Q: What does harmonic transition-state theory on RPBE//rev-vdW-DF2 give for Al–acac bond cleavage (Al(acac)* → Al* + acac*) on the Mo(111) facet (acac: acetylacetonate) (remark: DFT didn't follow the whole path)?
A: The log10(k_1/s⁻¹), forward step, T = 200 °C is 4.9, the log10(k_1/s⁻¹), forward step, T = 300 °C is 6.4, the log10(k_1/s⁻¹), forward step, T = 400 °C is 7.4 and the log10 of the site-normalized backward rate constant in s⁻¹ at unit coverages, 300 °C is 5.5.

Q: What does harmonic transition-state theory on r²SCAN+rVV10//rev-vdW-DF2 give for the reaction Ir(EtCp)(cod)* + O* → Ir(cyclo[CCH2CH2CHCHCH2CH2CH])(EtCp)* + OH* on Ir(111) (cod: 1,5-cyclooctadiene) (remark: the same calculation in rev-vdW-DF2 missed its lab check on barriers; a lower path, on which other bonds change too, may exist)?
A: The log10 of the site-normalized forward rate constant in s⁻¹ at unit coverages, 200 °C is 4.5, the log10 of the site-normalized forward rate constant in s⁻¹ at unit coverages, 300 °C is 6.0, the log10 of the site-normalized forward rate constant in s⁻¹ at unit coverages, 400 °C is 7.0 and the log10 of the site-normalized backward rate constant in s⁻¹ at unit coverages, 300 °C is -16.8.